{"formula": "HgZnSeTe", "sg": "No. 31", "xc": "TM", "remark": "doubtful: it includes the strain energy of another functional's geometry", "formation enthalpy [eV/atom]": -0.27}
{"formula": "RhPt8Al2", "sg": "C2/m", "case": "(001) surface, 11.8 Å film", "xc": "WC", "D(E) averaged from about 0.2 eV below to about 0.2 eV above E_F [states/eV per atom]": 0.863}
{"formula": "Mg3Y3Zn2Al", "sg": "No. 157", "case": "neutral Zn vacancy, 27-atom simulation cell", "xc": "DFT-PBEsol", "D(E) averaged from about 0.4 eV below to about 0.4 eV above E_F [states/eV per atom]": 0.741}
{"formula": "Y2Rh2Zn", "sg": "No. 15", "case": "(100) surface plane, 9.5 Å thick layer", "xc": "hybrid DFT (HSE06)", "D(E) averaged from about 0.2 eV below to about 0.2 eV above E_F [states/eV per atom]": 0.472}
{"formula": "InSb2Se", "sg": "R3m", "case": "sheet, 1 layer", "xc": "r2SCAN+D3(BJ)", "formation enthalpy [eV/atom]": -0.14}
{"formula": "Cs2I3Br", "sg": "Cm", "xc": "PET-OMAD-S (machine-learned potential)", "elastic Debye temperature θ_D [K]": 72.75}
{"formula": "In2SeS", "case": "sheet", "xc": "DFT-PBEsol", "formation enthalpy [eV/atom]": -0.51}
{"formula": "Ti3Nb2Al2", "sg": "No. 166", "xc": "DFT-PBEsol", "elastic stiffness coefficient c33 [GPa]": 239.5, "elastic stiffness coefficient c44 [GPa]": 60.59, "Poisson's ratio (Voigt–Reuss–Hill average)": 0.366, "isotropic aggregate V_P [km s⁻¹]": 5.852, "polycrystalline shear wave velocity [km s⁻¹]": 2.691, "elastic Debye temperature θ_D [K]": 354.2}